{"compound": "substitutional Mg on the Ga site near the interface of Si3N4 on the polar faces of GaN", "system": "interface 1 (Si3N4 on Ga-polar GaN(0001)), 0.9 Å into the GaN", "method": "DFT (r2SCAN)", "remark": "one site in one model; shallow levels aren't counted", "stable charge with the Fermi level at the VBM of GaN [e]": 0.00, "stable charge with the Fermi level at the CBM of GaN [e]": -1}